Crystal  Symmetry  Case  Method  Density of states within about 0.4 eV of the Fermi level [states/eV per atom]  Energy relative to the unstrained cell [meV/atom]  Uniaxial stress, positive in tension [GPa]
NbW3S7Se  No. 6  uniaxial strain ε = -1% along [100]  GFN1-xTB (tight binding)  0.325  0.849  -1.697